First-principles data

formula	space group	case	theory	result
B2 LiPd	-	-	LDA	DOS near EF (about ±0.2 eV) 0.352 states/eV per atom; Fermi velocity averaged over the Fermi surface 7.548 10⁵ m/s
rhombohedral WHfCSi	#160	-3% (0001) biaxial strain, out-of-plane dimension fixed	rSCAN	DOS near EF (about ±0.2 eV) 0.456 states/eV per atom; Fermi velocity averaged over the Fermi surface 4.218 10⁵ m/s
Co2NiCu	P-6m2	-	PBEsol	DOS near EF (about ±0.2 eV) 0.948 states/eV per atom; Fermi velocity averaged over the Fermi surface 3.109 10⁵ m/s; spin polarization P close to the Fermi level -64.68 %; largest on-site spin moment 1.715 Bohr magnetons
orthorhombic intermetallic TiTaAl6	#65	(001) biaxial strain, ε = -3%	r²SCAN	DOS near EF (about ±0.2 eV) 0.275 states/eV per atom
TiTaRe2	Pmmm	-	PBEsol	DOS near EF (about ±0.2 eV) 0.493 states/eV per atom; Fermi velocity averaged over the Fermi surface 6.138 10⁵ m/s
orthorhombic intermetallic Au4In3Sn	#25	-	PBE	DOS near EF (about ±0.2 eV) 0.315 states/eV per atom
umangite (Cu3Se2)	-	sheared by +6.75% between the [001] and [110] axes	LAK	DOS near EF (about ±0.2 eV) 0.766 states/eV per atom
rhombohedral Ta2CS	#166	-	PBEsol	DOS near EF (about ±0.2 eV) 0.328 states/eV per atom; Fermi velocity averaged over the Fermi surface 5.649 10⁵ m/s; G_VRH 104.0 GPa; Young's modulus (Voigt–Reuss–Hill average) 270.7 GPa; C11 376.8 GPa; C12 108.3 GPa
cubic intermetallic TiNbCo4	#216	+3% (110) biaxial strain, out-of-plane dimension fixed	PBEsol	DOS near EF (about ±0.2 eV) 1.637 states/eV per atom; strain energy 34.80 meV atom⁻¹; mean in-plane stress (negative in compression) 14.80 GPa
monoclinic RuPt3SiGe3	#6	-	PBEsol	DOS near EF (about ±0.2 eV) 0.208 states/eV per atom
cubic intermetallic PtAgCuAl	#216	in the NiAgCuAl lattice	PBE	DOS near EF (about ±0.2 eV) 0.299 states/eV per atom; Fermi velocity averaged over the Fermi surface 11.11 10⁵ m/s
WNbS2Te2	P-6m2	-	PBEsol	DOS near EF (about ±0.2 eV) 0.664 states/eV per atom
MnFeNi6	P4/mmm	+1.5% biaxial strain in the (001) plane, other dimensions held	PBE	DOS near EF (about ±0.2 eV) 0.722 states/eV per atom; spin polarization P close to the Fermi level -45.27 %; largest on-site spin moment 3.421 Bohr magnetons; strain energy 6.004 meV atom⁻¹; mean in-plane stress (negative in compression) 5.559 GPa
tetragonal Ti2LuS4I	#123	-	PBEsol+SOC	DOS near EF (about ±0.2 eV) 0.480 states/eV per atom
monoclinic Pb2SiC	#8	-	r²SCAN	DOS near EF (about ±0.2 eV) 0.340 states/eV per atom
hexagonal tantalum(III) nitride (TaN)	#187	in the VN lattice	PBE	DOS near EF (about ±0.2 eV) 0.080 states/eV per atom